{"formula": "initially clean Al(110) with 2.2 O atoms added per nm²", "case": "recoil ejection of O from the surface, kick along the outward normal to the O atom, which has 3 O-Al bonds to the surface and is outermost, 0.90 nm² cell at 0 K, one trajectory after a recoil of 9.691 eV", "xc": "r²SCAN molecular dynamics", "magnetisation integrated within the O's atomic spheres at t = 56.26 fs [Bohr magnetons]": 1.30, "magnetisation integrated within the O's atomic spheres at t = 69.23 fs [Bohr magnetons]": 1.32}
{"formula": "α-cristobalite SiO2(101) with 4.9 single silanols per nm²", "case": "C atom (in C4H10BO2; bonded to 2 H, O and C; one of 2 alike) of the adsorbed product of the step O-H* + B(OEt)3 → O-B(OEt)2* + EtOH, coverage 0.61 per nm²", "xc": "r²SCAN on r²SCAN+rVV10 geometries", "remark": "the product may have lower forms", "Bader atomic charge q(C) in the electronic ground state [e]": 0.51, "atoms-in-molecules (AIM) charge on C with the core vacancy present and its charge counted [e]": -0.55, "gain in QTAIM electron population of the adsorbate due to the core hole (exaggerates the charge transfer)": 0.07}
{"formula": "interstitial H in non-crystalline SnO2", "case": "156-atom sample no. 4", "xc": "HISS", "remark": "a learned potential made the glass; not checked against measurements", "charge transition level ε(+1/-1) below the CBM using the lowest-energy site of each charge state (-1 state restricted to the hydride) [eV]": -0.79, "depth of the thermodynamic transition level ε(+1/-1) below the CBM, using the most stable site for each charge [eV]": -0.19}
{"formula": "β-Si3N4(0001) functionalized with NH2 at 6.0/nm² and NH at 6.0/nm²", "case": "band of the antisymmetric N-H stretch of NH2 bonded to Si (one mode per cell) at the reacting site after the step N-H* + Hf(NMe2)4 → N-Hf(NMe2)3* + HNMe2, 1.5 nm² cell", "xc": "DFT (PBEsol)", "remark": "such values missed their lab check in r2SCAN+rVV10; the product may have lower forms", "harmonic frequency [cm^-1]": 3485}
{"formula": "Mo3Si", "sg": "No. 223", "case": "S_i migration, under 1 bar each of H2S and H2, as if the solution stayed dilute and no compound formed", "xc": "r²SCAN+rVV10 + harmonic transition-state theory on rescaled r²SCAN geometries and vibrations", "remark": "not checked against measurements", "base-10 logarithm of the permeability in atoms per meter per second at 100 °C": -63.3, "base-10 logarithm of the permeability in atoms per meter per second at 400 °C": -26.0, "base-10 logarithm of the permeability in atoms per meter per second at 800 °C": -8.7}
{"formula": "ligand redistribution RuOF4(g) + Al(CH3)2Cl(g) → RuOClF3(g) + Al(CH3)2F(g)", "xc": "ωB97M-V//ωB97X-D3(BJ)", "remark": "not checked against measurements", "heat of reaction ΔH at 298 K [kJ/mol]": -59.9, "ΔG of reaction at 100 °C and 1 bar [kJ/mol]": -64.8, "ΔG of reaction at 200 °C and 1 bar [kJ/mol]": -66.1, "ΔG of reaction at 300 °C and 1 bar [kJ/mol]": -67.5, "ΔG of reaction at 400 °C and 1 bar [kJ/mol]": -68.8}
{"formula": "the gas-phase protolysis NbH3F2 + H2 → NbH4F + HF", "xc": "ωB97X-D3(BJ)", "change in entropy from reactants to products at 298 K and 1 bar [J/(mol K)]": 33.5, "zero-point vibrational energy contribution to the heat of reaction [kJ/mol]": 4.9}
{"formula": "ferroelectric orthorhombic HfO2", "case": "vacancy–Y defect pair (V_O–Y_Hf), charge +2, spin 1/2, on the O site with 3 Hf at a mean 2.10 Å, about C1 symmetry, nucleus: Hf with 7 O at 2.01 to 2.25 Å, 3.09 Å from the atom with the most spin", "xc": "PBEsol on HSE06 geometries", "remark": "the electron may be partly the host's own", "Voronoi atomic spin population ρ [electrons]": -0.005}
{"formula": "Rh(acac)3 adsorbed on Si-precovered Rh(211) (4.5 Si/nm²)", "case": "1.78 nm² cell, acac: acetylacetonate", "xc": "optB88-vdW//rev-vdW-DF2", "remark": "the same calculation in rev-vdW-DF2 missed its lab check on clean surfaces", "adsorption energy ΔE_ads (exothermic negative) [eV]": -2.85, "shift in adsorption energy vs. the clean surface (positive if weaker) [eV]": 0.13}
{"formula": "amorphous oxide with a metal composition of In:Ga:Zn = 5:1:6", "case": "Ga atom (bonded to 4 O; 3.39 Å from the defect) at interstitial H (charge +1; as a hydroxyl; nearest metals In at 2.6 Å, In at 2.7 Å, In at 2.7 Å, Zn at 2.9 Å and Ga at 2.9 Å)", "xc": "r2SCAN meta-GGA", "remark": "such values missed their lab check; a learned potential made the glass; includes a lasting rearrangement of the glass", "⁷¹Ga quadrupolar coupling constant C_Q [MHz]": 10.6, "EFG asymmetry parameter η": 0.52}
{"formula": "(V_O + 2H) defect near the interface of Al2O3 with the GaN(0001) substrate", "case": "2.7 Å into the amorphous Al2O3 from interface 1, the Ga face, (0001), of GaN against Al2O3", "xc": "HSE06 hybrid DFT", "remark": "one site in one model; shallow levels aren't counted; the passivant doesn't stay bonded at the defect; includes a wider rearrangement of the stack", "stable charge state at the VBM of GaN [e]": 4, "lowest-energy charge state with the Fermi level at the GaN CBM [e]": 0.00}
{"formula": "SiC", "sg": "P63mc", "case": "wurtzite structure, in shear on (0001) along [2-1-10], other stresses relaxed", "xc": "r2SCAN meta-GGA", "length of the most stretched Si–C bond at 38.5% shear strain [Å]": 1.993}
{"formula": "m-ZrO2", "case": "La–Al defect pair (La_Zr–Al_Zr), charge -1, spin 1/2, about C1 symmetry, nucleus: O with 1 O at 2.12 Å and 3 Zr at 2.13 to 2.17 Å, 2.12 Å from the atom with the most spin", "xc": "HSE06 hybrid DFT", "remark": "this charge is never the stable one", "isotropic hyperfine parameter a for ¹⁷O [MHz]": -74.0, "axial component of the ¹⁷O hyperfine tensor, (A∥ − A_iso)/2 [MHz]": -77.0, "e²qQ/h for ¹⁷O [MHz]": -6.47, "EFG asymmetry parameter η": 0.21, "Voronoi atomic spin population ρ [electrons]": 0.468, "s contribution to the site's PAW-sphere spin magnetisation [electrons]": 0.012}
{"formula": "coherently strained Al0.25Ga0.75As on GaAs(001)", "case": "Ga atom (bonded to 3 As at 2.46 to 2.51 Å and 1 Ga at 2.49 Å; bonded to the added Ga; 6.5 Å into the Al0.25Ga0.75As from the interface) at Ga on As's site (charge -1; spin moment 1 μB; 4.9 Å into the Al0.25Ga0.75As from the interface) in a stack", "xc": "HSE06 ΔSCF", "remark": "atoms' shifts narrowly missed their lab check; one small model of the interface; the alloy is an ordered stand-in; the mean of any spin-split line; not converged with the cell's size", "Ga 2p core-level shift relative to the same atom in the defect-free structure [eV]": -0.83}
{"formula": "HfZrO4", "sg": "Pc", "case": "C on O's site next to Ta on Hf's site, polar orthorhombic phase, Hf and Zr in alternate (001) planes, charge -3, on the O site with 2 Hf at 2.13 to 2.25 Å and 2 Zr at 2.13 to 2.26 Å", "xc": "r2SCAN meta-GGA", "mean Bader charge on 2 O atoms at 2.2 Å from the defect centre [e]": -1.33, "Bader charge on a single Zr atom at 2.6 Å from the defect centre [e]": 2.53, "Bader charge on a single Hf atom at 2.6 Å from the defect centre [e]": 2.52, "mean Bader charge on the 2 O atoms in the lower-valued of 2 groups at 2.7 Å from the defect centre [e]": -1.33, "partial charge q from Bader analysis of one O atom 2.7 Å away from the defect center, the higher in signed value of 2 types there [e]": -1.28, "Bader charge on a single Zr atom at 2.8 Å from the defect centre [e]": 2.54}
{"formula": "bare Mo(110)", "case": "band of the wag of H bonded to Mo and Si (one mode per cell) at the reacting site after the step SiH4 → SiH3* + H*, 1.1 nm² cell", "xc": "r²SCAN+rVV10", "remark": "not checked against measurements; the product may have lower forms", "out-of-plane IR intensity per cell [km/mol]": 0.0}
{"formula": "Si at the Σ13 (510)[001] symmetric tilt grain boundary in fcc Cu", "case": "one solute atom per 0.98 nm²", "xc": "r2SCAN meta-GGA", "remark": "not checked against measurements", "E_seg^FS (substitutional site in bulk Cu → as-cleaved surface site, negative = bound) [eV]": -0.41}
{"formula": "tetragonal (P42/nmc) Hf0.5Zr0.5O2 with Ti on 12.5% of the cation sites", "case": "clamped to the polar phase's (001) plane at -2% biaxial strain, in its own lowest orientation, one quasi-random Hf14Zr14Ti4O64 cell", "xc": "DFT-LDA", "remark": "the same calculation in r2SCAN+rVV10 missed its lab check; the tetragonal cell is distorted, and is tetragonal only on average", "energy relative to the polar orthorhombic Pca2_1 film [meV per formula unit]": 11.6}
{"formula": "TaSi2", "sg": "No. 180", "case": "V_Ta–S complex", "xc": "r²SCAN+rVV10 on rescaled r²SCAN geometries", "remark": "not checked against measurements", "log10 of the vacancy-to-host-atom ratio at which half of the sulfur is trapped at 100 °C": -53.4, "log10 of the vacancy-to-host-atom ratio at which half of the sulfur is trapped at 400 °C": -29.9, "log10 of the vacancy-to-host-atom ratio at which half of the sulfur is trapped at 800 °C": -18.9}
{"formula": "amorphous indium-zinc oxide (5:1 In:Zn)", "case": "In atom (bonded to 5 O; to 6 O without the defect; 3.15 Å from the defect) at an O vacancy (charge +2; the missing O was bonded to 4 In; nearest metals In at 2.1 Å, In at 2.4 Å, In at 2.6 Å, In at 3.1 Å and In at 3.1 Å)", "xc": "r2SCAN meta-GGA", "remark": "not checked against measurements; a learned potential made the glass; without the cell's charged background, about 0.2 eV higher per unit of positive charge; with the core hole its sign may differ", "initial-state contribution to the In 1s binding energy shift from the average over In atoms in the defect-free film [eV]": 0.04, "In 1s binding energy shift in the initial-state approximation, relative to the same atom without the defect [eV]": -0.01}
{"formula": "gaseous Cu(OEt)", "case": "name: ethoxocopper", "xc": "G0W0@ωB97X-D3(BJ)//ωB97X-D3(BJ)", "remark": "not checked against measurements", "binding energy of occupied level 13 counted down from the HOMO, degenerate levels counted once [eV]": 28.8}
{"formula": "hafnon (HfSiO4)", "case": "Si–N defect pair (Si_Hf–N_O), in its lowest form at each charge", "xc": "r2SCAN meta-GGA", "remark": "not checked against measurements", "Ω_rel for q = -1 with EF at the valence-band maximum [Å³]": -4.6, "ΔV_rel (q = -1, EF = EC) [Å³]": -8.6, "dΔE_f/dε for (001) in-plane biaxial strain (positive in tension), q = -1, εF = 0 at the VBM [meV/%]": 250, "dE_f/dε for uniaxial stress ∥ [100] (ε > 0 in tension, q = -1, EF = E_VBM, min. over orientations) [meV/%]": 68, "strain coefficient of the formation energy (tension positive) for uniaxial loading along [100] with free lateral relaxation, most positive over orientations, charge -1, Fermi level at EV [meV/%]": 169}
{"formula": "the gas-phase protolysis HfI4 + CH3C(O)OH → Hf(CH3C(O)O)I3 + HI", "xc": "transition-state theory with Eckart tunneling on ωB97M-V//ωB97X-D3(BJ)", "remark": "this method missed its lab check on rates", "log10(k∞/k_coll) at 100 °C": -4.8, "log10(k∞/k_coll) at 200 °C": -4.9, "log10(k∞/k_coll) at 300 °C": -4.9, "log10(k∞/k_coll) at 400 °C": -4.9}
{"formula": "O interstitial near the Al2SiO5/GaN(0001) interface", "case": "1.3 Å into the amorphous Al2SiO5 from interface 2, the N face, (000-1), of GaN against Al2SiO5, bonded to 2 Al + 1 Si at charge +2, bonded to 3 Al at charge -2", "xc": "HISS", "remark": "one site in one model; a metastable level in HSE06; the defect moves or rebonds away from this site; its depth differs with its charge; the same calculation in HSE06 missed its lab check", "trap energy ET − EV for the 0/-1 transition, with respect to the GaN valence band [eV]": 3.25}
{"formula": "amorphous gallium-zinc oxide (1:5 Ga:Zn)", "case": "O atom (of a hydroxyl; neighbours Ga at 1.90 Å (which has 4 O), Zn at 2.19 Å (4 O), Zn at 2.41 Å (4 O); H at 0.991 Å; 0.99 Å from the defect) at interstitial H (charge +1; as a hydroxyl; nearest metals Zn at 2.4 Å, Ga at 2.5 Å, Zn at 2.6 Å, Zn at 2.6 Å and Zn at 2.8 Å)", "xc": "LAK on r²SCAN geometries", "remark": "such values missed their lab check; a learned potential made the glass; includes a lasting rearrangement of the glass", "nuclear quadrupole coupling constant C_Q of ¹⁷O [MHz]": -4.87, "EFG asymmetry parameter η": 0.48}
{"formula": "amorphous In-Ga-Zn oxide (In:Ga:Zn = 2:3:1)", "case": "In atom (with a share of the trapped electrons; neighbours O at 2.16, 2.19 and 2.28 Å; nearest metal In at 2.95 Å; 2.47 Å from the defect) at interstitial H (charge -1; as a hydroxyl; nearest metals Zn at 2.4 Å, In at 2.5 Å, In at 2.5 Å, Ga at 2.7 Å and Ga at 2.7 Å)", "xc": "LAK on r²SCAN geometries", "remark": "such values missed their lab check, which had only other elements; a learned potential made the glass; metals trap two of the electrons, and in HSE06 such forms are almost never as stable as charge +1", "¹¹⁵In NQCC (C_Q) [MHz]": -329, "EFG asymmetry parameter η": 0.56}
{"formula": "Si(100)-(2×1) with the dangling bond of each dimer atom saturated by H", "case": "gain peak (mostly the antisymmetric stretch of H bonded to two B) in the infrared difference spectrum (after less before, reacting groups only, field normal to the surface, 20 cm-1 line width) of the step Si-H* + B2H6 → Si-B2H5* + H2, 1.2 nm² cell", "xc": "r²SCAN+rVV10", "remark": "the product may have lower forms", "harmonic frequency [cm^-1]": 1626}
{"formula": "surface step (CH3)2NNH2* → N(CH3)2* + NH2* on Ru (0001) precovered by 1.9 (Cp) per nm²", "case": "1.59 nm² cell", "xc": "rev-vdW-DF2", "remark": "this method missed its lab check on clean surfaces' barriers; the clean surface's cell may differ in width", "transition-state energy relative to that on the clean surface, both referenced to the gas phase [eV]": 0.56}
{"formula": "β-Ga2O3", "case": "vacancy–Li defect pair (V_O–Li_Ga), on the Ga site with 6 O neighbours at a mean 2.00 Å and the O site with 3 Ga neighbours at a mean 1.87 Å, net spin 1 μB at charge -1 and 0 μB at charge -2, in a metastable form at charge -1", "xc": "DD-r²SCAN", "remark": "one charge is never the lowest (negative U); the host also self-traps holes; such values missed their lab check", "full width at half maximum of the emission band at 0 K for hole capture at charge -2 [eV]": 0.53}
{"formula": "amorphous indium-gallium oxide (2:1 In:Ga)", "case": "O atom (bonded to 3 In and 1 Ga; 3.98 Å from the defect) at interstitial H (charge -1; as a hydroxyl; nearest metals Ga at 2.4 Å, In at 2.5 Å, In at 2.7 Å, In at 2.9 Å and In at 3.0 Å)", "xc": "HSE06 on r²SCAN geometries", "remark": "such values missed their lab check; a learned potential made the glass; the structure isn't a minimum in HSE06; it may ionize in a larger cell; metals trap two of the electrons, and in HSE06 such forms are almost never as stable as charge +1", "nuclear quadrupole coupling constant C_Q of ¹⁷O [MHz]": -2.49}
{"formula": "initially clean W(110) with 4.7 Cl atoms added per nm²", "case": "recoil ejection of W from the surface, kick along the outward normal to the W atom, which has 10 W-W and 2 W-Cl bonds to the surface and lies 1.83 Å below the highest atom, 0.85 nm² cell at 0 K, one trajectory after a recoil of 13.31 eV", "xc": "r²SCAN molecular dynamics", "restoring force on W at 15.08 fs [eV/Å]": 6.17, "restoring force on W at 31.74 fs [eV/Å]": 5.46, "restoring force on W at 47.96 fs [eV/Å]": 3.23, "restoring force on W at 70.16 fs [eV/Å]": 2.88, "restoring force on W at 95.94 fs [eV/Å]": 2.51, "restoring force on W at 122.73 fs [eV/Å]": 1.84}
{"formula": "AlN(0001) surface with three F atoms per four surface Al atoms", "case": "surface Al atom (bonded to 3 N, and to Cl of the adsorbate; 1.7 Å below the adsorbate-free surface's top heavy atom) beside reacted SiH2Cl2 (split into ClH2Si (on Al and F) and Cl (on Al)), coverage 1.00 per nm²", "xc": "r²SCAN+rVV10", "remark": "the slab has an unscreened polarization field; other products may be lower", "distance from Al to its nearest bonded N neighbour [Å]": 1.90, "length of the longest aluminum–nitrogen bond [Å]": 1.92, "Al(surface)-Cl(adsorbate) bond distance [Å]": 2.12}